Computed values

rhombohedral Au$_3$Bi$_2$CsK$_2$ (R$\bar{3}$m) by a fit to the RPA's screening (on r2SCAN's bands) -> inverse range of the screening 1.14 Å⁻¹
tetragonal Cs$_2$HgPo$_4$Sn (I$\bar{4}$2m) by a fit to the RPA's screening (on r2SCAN's bands) -> inverse range of the screening 1.10 Å⁻¹
cadmium thiogallate (CdGa$_2$S$_4$) by a fit to the RPA's screening (on r2SCAN's bands) -> inverse range of the screening 1.26 Å⁻¹
orthorhombic F$_2$Sr (Pnma) by a fit to the RPA's screening (on r2SCAN's bands) -> inverse range of the screening 1.48 Å⁻¹
tetragonal N$_6$Sr (I422) by a fit to the RPA's screening (on r2SCAN's bands) -> inverse range of the screening 1.35 Å⁻¹
orthorhombic Ba$_4$Bi$_4$CaCd (I222) by a fit to the RPA's screening (on r2SCAN's bands) -> inverse range of the screening 1.10 Å⁻¹
monoclinic InLiS$_2$ (Pm) by a fit to the RPA's screening (on r2SCAN's bands) -> inverse range of the screening 1.19 Å⁻¹
tetragonal AgI$_2$Na (P4/mmm) by a fit to the RPA's screening (on r2SCAN's bands) -> inverse range of the screening 1.18 Å⁻¹
orthorhombic Cl$_2$InTl (Pnma) by a fit to the RPA's screening (on r2SCAN's bands) -> inverse range of the screening 1.18 Å⁻¹
vacancy-ordered double perovskite Cl$_6$Cs$_2$Te (Fm$\bar{3}$m) by a fit to the RPA's screening (on r2SCAN's bands) -> inverse range of the screening 1.23 Å⁻¹
K3P7 (R3m) by a fit to the RPA's screening (on r2SCAN's bands) -> inverse range of the screening 1.14 Å⁻¹
tetragonal N$_2$SnSr (I$\bar{4}$2d) by a fit to the RPA's screening (on r2SCAN's bands) -> inverse range of the screening 1.33 Å⁻¹